Simulation summary

RPBE ΔSCF on r2SCAN+rVV10 geometries gives a Pt atom (bonded to 6 C, and to Ru of the surface) of intact adsorbed Pt(MeCp)Me3 on bare Ru(0001) (coverage 0.99 per nm²) (remark: not checked against measurements; partly dissociated, with a bond stretched by over 18%; at best metastable, as a reacted form is lower; less sure for a transition metal in a compound) a core-level Pt 4f7/2 binding-energy shift (relative to Pt bonded to 8 C in gaseous Pt(MeCp)Me3, after adding the adsorbate-free surface's work function) of -0.99 eV.
binary-encounter-Bethe (BEB) theory on Hartree-Fock orbitals with an ωB97M-V threshold gives gaseous AlH3(CO) (name: carbonyltrihydridoaluminium) (remark: not checked against measurements) a peak total electron-impact ionization cross section of 7.02 Å² and an electron energy at the peak of the ionization cross section of 66 eV.